DD-PBE0 on HSE06 geometries gives C on N's site next to O on N's site in wurtzite AlN (space group P63mc) (charge +1, spin 1/2, about C1 symmetry, nucleus: Al with 3 N at 1.87 to 1.91 Å and 1 C at 1.95 Å, 1.95 Å from the atom with the most spin) a quadrupole coupling constant CQ(²⁷Al) of 3.66 MHz and a Voronoi spin population of the atom of 0.027 electrons. HSE06 predicts that a complex of Ca replacing Al and N replacing O in alpha-aluminum(III) oxide (charge -1, spin 1/2, about C1 symmetry, nucleus: Al with 1 N at 1.86 Å and 5 O at 1.87 to 2.01 Å, 1.86 Å from the atom with the most spin) has a quadrupole coupling constant CQ(²⁷Al) of -9.43 MHz, an EFG asymmetry parameter η of 0.24, a Voronoi spin population of the atom of 0.000 electrons, a spin-up minus spin-down s occupation in the atom's PAW sphere of -0.004 electrons, a net p-electron spin within the atom's projector augmented-wave sphere of -0.005 electrons and a d-projected spin magnetization within the atom's PAW sphere of 0.002 electrons.